{"formula": "rhombohedral ordered Hf0.5Zr0.5N", "sg": "#166", "xc": "r²SCAN", "(ρλ)_max (worst transport axis) [×10⁻¹⁶ Ω m²]": 9.07}
{"formula": "C11H10O3", "sg": "P21", "xc": "r2SCAN+rVV10", "⟨V_Bader⟩(C) [Å^3]": 9.9, "⟨V_Bader⟩(H) [Å^3]": 6.3, "⟨V_Bader⟩(O) [Å^3]": 16.2}
{"formula": "monoclinic K2Na3O6Os", "sg": "#12", "xc": "r²SCAN", "energy offset ΔE to the next same-spin valence band [eV]": 1.24}
{"formula": "monoclinic Ba6NiPt2", "sg": "#12", "xc": "r2SCAN+rVV10", "ε_2^inter(3 eV)": 3.9, "ε_2^inter(5 eV)": 3.8}
{"formula": "Mn2SnV3(PO4)6", "sg": "P1", "xc": "HSE06", "computed band-gap energy [eV]": 1.7}
{"formula": "rhombohedral AgO2Yb", "sg": "#166", "xc": "r²SCAN", "shear modulus [GPa]": 30.9, "E [GPa]": 85.3, "ν": 0.38, "ρ_calc [g/cc]": 8.23, "bulk modulus [GPa]": 116, "A^U": 7.5}
{"formula": "orthorhombic C7H10N2O", "sg": "#29", "xc": "HSE06", "computed minimum vertical gap between the valence and conduction bands [eV]": 3.96, "computed electronic band gap E_g with SOC included [eV]": 3.96}
{"formula": "monoclinic IrPd3Sn4", "sg": "#6", "xc": "r²SCAN", "11 component of the elastic stiffness tensor in Voigt notation [GPa]": 171, "12 component of the elastic stiffness tensor in Voigt notation [GPa]": 127, "13 component of the elastic stiffness tensor in Voigt notation [GPa]": 98.8, "22 component of the elastic stiffness tensor in Voigt notation [GPa]": 153, "23 component of the elastic stiffness tensor in Voigt notation [GPa]": 95.5, "33 component of the elastic stiffness tensor in Voigt notation [GPa]": 138}